tetragonal BaMg2Te3 (P-4m2) by r²SCAN → V/N 35 Å³ per atom
orthorhombic LiNiSiO4 (Pnma) by r2SCAN+U (remark: the magnetic order is undecided) → maximum local magnetic moment 1.20 μB, saturation magnetization 0.18 T, Fermi-level spin polarization magnitude 100 %
RaSnWO6 (P21/m) by r²SCAN → crystal density 6.64 g/cm^3, decomposition energy ΔE_d (compound minus competing phases) 146 meV atom⁻¹, cohesive energy of the solid 5.66 eV/atom
hexagonal Mg2Sc2O5 (P6_3/mmc) by r²SCAN → net spin moment 0.0 μ_B/atom
orthorhombic HgBe3O4 (Pca2_1) by r2SCAN+rVV10 → enthalpy of formation -2.3 eV/atom
monoclinic AgCu3Ni2Ge2S8 (P2) by r²SCAN → shear modulus G 29 GPa, Young's modulus 78 GPa
(001)-oriented monoclinic Sr3Ca5Mn8O24 surface (Pm) by r²SCAN → surface formation energy 1.4 J m⁻²
orthorhombic PdSiS3 (Pbam) by rev-vdW-DF2 → net spin moment 0.0 μ_B/atom
orthorhombic Sr3VSb3 (Cmce) by HSE06 → calculated lowest direct bandgap 0.61 eV, crystal density 4.63 g/cm^3
hexagonal Ti5MnSb3 (P6_3/mcm) by r²SCAN → bulk modulus 113 GPa
monoclinic NaAgCuAuS2 (P2/c) by r²SCAN → crystal density 6.43 g/cm^3, decomposition energy ΔE_d (compound minus competing phases) 23 meV atom⁻¹, cohesive energy of the solid 3.35 eV/atom
monoclinic La3Co2C3 (P2_1/c) by r²SCAN → net spin moment 0.0 μ_B/atom
cubic Ga8PbAs6Te (F-43m) by r²SCAN → crystal density 5.62 g/cm^3, decomposition energy ΔE_d (compound minus competing phases) 111 meV atom⁻¹, cohesive energy of the solid 3.11 eV/atom, density of states at the Fermi level 0.01 per eV per atom
(01-13)-oriented trigonal Ba3Sn4Ge2 surface (P-3m1) by r²SCAN → surface formation energy 0.5 J m⁻²
triclinic SnGeSiS6 (P-1) by r2SCAN+rVV10 → crystal density 3.32 g/cm^3, decomposition energy ΔE_d (compound minus competing phases) 79 meV atom⁻¹, cohesive energy of the solid 3.90 eV/atom
trigonal Tl2CaO2 (P-3m1), nonmagnetic calculation by r²SCAN → V/N 20 Å³ per atom
orthorhombic TaSn (Imm2) by r²SCAN → V/N 20 Å³ per atom
(010)-oriented ScAlO3 perovskite surface (Pnma) by r²SCAN → surface formation energy 1.8 J m⁻²
orthorhombic CuMnRhO4 (Imma) by HSE06+D3 → calculated bandgap 1.0 eV
tetragonal Mn2RuAl2Ge (P4/mmm) by r²SCAN → shear modulus G 65 GPa, Young's modulus 164 GPa
tetragonal MgCrAs (P4/nmm) by r²SCAN → shear modulus G 43 GPa, Young's modulus 109 GPa
ZnBe2Se3 (P61) by r2SCAN+rVV10 → net spin moment 0.0 μ_B/atom
BaCdPF (P4/nmm) by diffusion Monte Carlo on cohesion (with LDA's fixed nodes, against r2SCAN) → DMC correction to E_coh -0.14 eV/atom
orthorhombic FeTa3N6 (Pnma) by r²SCAN → crystal density 9.70 g/cm^3, decomposition energy ΔE_d (compound minus competing phases) 144 meV atom⁻¹, cohesive energy of the solid 6.63 eV/atom